{"formula": "HoPSeS3", "sg": "P-1", "xc": "hybrid DFT (HSE06)", "remark": "4f levels left out", "computed band gap [eV]": 2.42}
{"formula": "PbSr2BaBr8", "sg": "#47", "xc": "r²SCAN shifted to the HSE06 gap+SOC", "na(589 nm)": 2.01, "refractive index n along [010] at λ = 589 nm": 2.02, "refractive index n in the crystallographic c direction at λ = 589 nm": 2.01}
{"formula": "BaTeSe3", "sg": "Pnma", "xc": "r²SCAN+SOC", "bandgap (r2SCAN, SOC included) [eV]": 1.41}
{"formula": "CeNa3Br6", "sg": "#5", "xc": "r²SCAN+U", "ΔE_hull [meV atom⁻¹]": 18, "density [g/cm^3]": 3.50}
{"formula": "Cs6Br5Cl", "sg": "C2/m", "xc": "r²SCAN+rVV10", "electron band mass [mₑ]": 0.39}
{"formula": "Ba5SeS4", "sg": "#71", "xc": "r²SCAN+rVV10", "bulk elastic modulus [GPa]": 45}
{"formula": "Al2MnSc6", "sg": "#189", "xc": "DFT (r2SCAN)", "unscreened free-carrier plasma energy ħω_p [eV]": 2.47, "minimum unscreened plasma energy over polarizations [eV]": 1.42, "lowest volume plasmon energy Ep [eV]": 13.61, "plasmonic FOM (−Re ε/Im ε) at 633 nm": 0.04, "solar absorptance of an opaque sample [%]": 46, "visible light transmittance of a 10 nm film [%]": 34}
{"formula": "Pt2Mg4Y", "sg": "#136", "xc": "DFT (r2SCAN)", "formation energy [eV/atom]": -0.72}
{"formula": "TlGeBrF6", "sg": "#1", "xc": "DFT (r2SCAN)", "formation energy [eV/atom]": -2.10}
{"formula": "RhPbKO4", "sg": "#74", "xc": "DFT (r2SCAN)", "computed direct band gap with SOC [eV]": 0.74}
{"formula": "DyPtAs", "sg": "P63/mmc", "xc": "DFT (r2SCAN)", "average Bader charge of Dy [e]": 1.77, "average Bader charge of Pt [e]": -1.14, "average Bader charge of As [e]": -0.63}
{"formula": "Zn5Co5Y2", "sg": "#47", "xc": "DFT (r2SCAN)", "occupation n_4d per Y atom": 2.6, "band center ε_4d − EF of occupied Y states [eV]": -2.58, "occupation n_3d per Co atom": 7.9, "band center ε_3d − EF of occupied Co states [eV]": -2.30, "occupation n_3d per Zn atom": 9.9, "band center ε_3d − EF of occupied Zn states [eV]": -7.60}
{"formula": "ZnFe2Mn", "sg": "#123", "xc": "DFT (r2SCAN)", "optical dielectric constant (real part, 633 nm)": -4.9, "absorptive part ε2 of the complex permittivity for 633 nm light": 18}
{"formula": "Y2Ni4AuAs3", "sg": "P-4m2", "xc": "DFT (r2SCAN)", "occupation n_4s per As atom": 1.6, "band center ε_4s − EF of occupied As states [eV]": -12.18, "occupation n_4p per As atom": 3.9, "band center ε_4p − EF of occupied As states [eV]": -4.45}
{"formula": "Sb2Te5", "sg": "#12", "xc": "r²SCAN+rVV10 shifted to the HSE06 gap", "computed energy difference ΔE (absorption onset minus band gap) [eV]": 0.12, "direct absorption edge (α = 10 μm⁻¹) [eV]": 1.57, "direct optical absorption coefficient α at λ = 589 nm [per μm]": 58, "η_max of an ideal 0.5 μm thick solar cell (direct transitions only) [%]": 18.8}
{"formula": "Rb2Ca2BiP", "sg": "P4mm", "xc": "r²SCAN+rVV10", "ΔE_hull [meV atom⁻¹]": 32, "cohesive energy [eV/atom]": 2.93, "density [g/cm^3]": 3.67, "heat of formation with spin-orbit effects included [eV/atom]": -0.894}